DFT results

compound; symmetry; system; theory; result
Nb₂Ta₃Te; P2₁/c, #14; -; r²SCAN; V/N 21.8 A^3/atom
In₆Sr₂BaO₁₂; P6̄, #174; -; HSE06; "calculated minimum vertical gap between the valence and conduction bands 3.56 eV; calculated energy gap including spin-orbit interaction 3.45 eV"
wurtzite-stannite copper zinc germanium sulfide; -; -; r²SCAN; V/N 18.5 A^3/atom
Al₂Tl₂Cd₂Ti₉C₅; R3m, #160; -; r2SCAN+rVV10; incompressibility 133 GPa
LiSiB₆; Cmce, #64; -; r²SCAN; "modulus of rigidity (G) 151 GPa; E-modulus 349 GPa"
CrICl; Pmmn, #59; -; r2SCAN+rVV10; "modulus of rigidity (G) 10 GPa; E-modulus 24 GPa"
Sc7GeN5; P4mm; no spin; r²SCAN; V/N 13.5 A^3/atom
TiCu₃LiTe₄; P4̄3m, #215; -; a search for surface states (r2SCAN); "calculated energy range of the band gap covered by surface states 0.02 eV; calculated extent of occupied surface states into the band gap 0.00 eV; calculated in-gap extent of unoccupied surface states below the bulk CBM 0.02 eV"
Sn₇Cs₈TeI₈O₄₈; P3, #143; -; r²SCAN; V/N 18.5 A^3/atom
Ta₃Na₄B₈; P3̄m1, #164; -; r²SCAN; "mass per unit volume 6.02 g/cc; cohesive energy of the solid 5.59 eV atom⁻¹; density of states at the Fermi level 0.231 per eV per atom"
BeGaAl2GeN5; C2221; -; r²SCAN; incompressibility 205 GPa
Ta₂In₂Sc₂N₃; P3̄m1, #164; -; r²SCAN; "mass per unit volume 9.37 g/cc; cohesive energy of the solid 6.05 eV atom⁻¹; density of states at the Fermi level 0.236 per eV per atom"